Ti3C in #71 / DFT (r2SCAN) / r2SCAN-calculated fluorine adsorption energy ΔE_F: -3.00 eV
Ti3Mo2Tc2 in #63, (041)-oriented surface / DFT (r2SCAN) / work function Φ: 3.64 eV
SrY2Al2O7 in I4/mmm / hybrid DFT (HSE06) / theoretical energy gap: 5.44 eV
Ga4BN5 in #115 / DFT (r2SCAN) / magnetic moment: 0.00 μB per atom
Pd5Tl3 in #15, (110)-oriented surface / DFT (r2SCAN) / work function Φ: 4.18 eV
KNaTiO2(O2) in #9 / hybrid DFT (HSE06) / V/N: 13.5 A^3/atom
Sr4Cu(AsO4)3 in #122 / DFT (r2SCAN) / crystal density: 4.45 g/cm3 / energy above the convex hull of competing phases: 61 meV atom⁻¹ / cohesion energy: 4.93 eV/atom
Hf2AlN MAX phase in P63/mmc, (0001) surface / PET-MAD / non-dissociative H2O adsorption energy for structures optimised and evaluated with a machine-learning interatomic potential: -0.78 eV